r2SCAN gives BaCo2B2 (space group I4/mmm) a cell parameter a of 3.624 Å, a lattice parameter c of 11.37 Å, a crystallographic density D_x of 6.158 g/cm³, a mean nearest-neighbor separation of 2.226 Å and a min. internuclear distance of 1.952 Å.
r2SCAN predicts that the (10-10) AlGa2Y6 surface (space group P-62m, No. 189) (thickness t = 13.5 Å) has a surface formation energy of 0.98 J/m^2.